Simulation summary

Compound & System & Theory & Remark & Result \\
\hline
cleavage of the Ge–H bond in GeH₃-H by aqueous HF & 3 additional explicit waters, etchant concentration 1 mol/L, associative mechanism, alternative to the lowest-energy path located & r²SCAN-D4/SMD//B3LYP-D4 & this method missed its lab check; ωB97M-V's barriers for Ge and SiGe are far above those from measured etch rates & largest free energy barrier at 25 °C measured from the reactants or any preceding minimum 146.4 kJ mol⁻¹ \\
aqueous cleavage of the Si-O bond of Si(CH=CH2)(OH)2-OSiH3 (a cluster model of a low-k film or a silane's monolayer) by water (helped by H3PO4) & plus 3 explicit H2O, etchant conc. 1 M, proceeding directly with no adduct on a path other than the lowest found & ωB97M-V/C-PCM//B3LYP-D4 & this method missed its lab check & largest free energy barrier at 25 °C measured from the reactants or any preceding minimum 103.8 kJ mol⁻¹ \\
the aqueous oxidation of the Si-H bond of Si(SiH3)3-H (a cluster model of silicon) by H2O2 with F⁻ & 3 further explicit waters, etchant at 1 mol/L, its parts already together, a second alternative to the lowest path found, one-step oxidation & ωB97M-V/SMD//B3LYP-D4 & this method missed its lab check & largest free energy barrier at 25 °C measured from the reactants or any preceding minimum 137.1 kJ mol⁻¹ \\
the aqueous oxidation of the Ge-H bond of GeH3-H by H2O2 & 3 further explicit waters, etchant at 1 mol/L, one-step oxidation & LC-ωPBE-D3(BJ)/SMD//B3LYP-D4 & this method missed its lab check; B3LYP-D4 and ωB97M-V disagree, so the saddle may be misplaced; ωB97M-V's barriers for Ge and SiGe are far above those from measured etch rates & largest free energy barrier at 25 °C measured from the reactants or any preceding minimum 194.5 kJ mol⁻¹; log10 of the pseudo-first-order Eyring rate constant per bond in s⁻¹ at 25 °C and 1 mol/L etchant -21.3 \\